Computed values

monoclinic ZrO2 (space group P21/c), +1.6% biaxial strain in the (100) plane | DFT-PBE | conduction-band effective mass: 1.45 m₀